Computed values

Crystal & Space group & System & Method & Electron affinity [eV] \\
\hline
RuLaSbO$_{6}$ (11$\bar{2}$0) surface & P312 & film 5.3 angstroms in thickness & GGA-PBEsol & 5.38 \\
PtLi$_{2}$Br$_{6}$ & P$\bar{3}$1m & 2D sheet, 3-layer slab & mBEEF & 5.28 \\